Calculated properties

We ran MACE-MPA-0 (machine-learned potential) on hexagonal Sr3PdSn3Bi2 (space group P-62m) and found that its formation energy is -0.7 eV per atom.
We ran DFT (r2SCAN) on orthorhombic TaMoB(001) surface (space group Cmcm) (4.7 Å thin film) and found that its surface energy is 3.7 J/m².